Simulation summary

KTaMo2Se6 [P-62m] was studied in r²SCAN+rVV10, where its modulus of elasticity in shear equals 24 GPa and its E-modulus equals 59 GPa.
Within DFT (r2SCAN), hexagonal Ta3VN4 [P-6m2] is found to have a modulus of elasticity in shear of 252 GPa and an E-modulus of 608 GPa.